Compound & System & Method & Remark & Diffusion cross section at 100 eV [Å²] & Diffusion cross section at 300 eV [Å²] & Diffusion cross section at 1000 eV [Å²] & Diffusion cross section at 3000 eV [Å²] \\
\hline
an isolated pair of neutral Be and Pt atoms & lowest electronic state found, classical scattering by the repulsive part of the potential, by centre-of-mass energy & scalar-relativistic ωB97M-V & not checked against measurements & 2.41 & 1.37 & 0.645 & 0.286 \\